DFT results

r2SCAN predicts that TiMnB4 (Pbam) has a density of 4.92 g/cm^3, an E_hull (compound itself excluded from the hull) of 141 meV/atom, a cohesive energy E_c of 6.03 eV per atom and a total DOS at the Fermi energy of 0.27 per eV per atom.

r²SCAN+U+rVV10 gives NiCr2ZrO6 (P-1, #2) a density of 5.44 g/cm^3 and an E_hull (compound itself excluded from the hull) of 54 meV/atom.